Task: estimate the DFT (PBEsol) result for Sr2ZnPAs [P21/m].
Answer: atomic volume 27 Å³/atom

Task: estimate the r2SCAN meta-GGA result for CoRhNi4Si6 [I4/mmm].
Answer: atomic volume 11 Å³/atom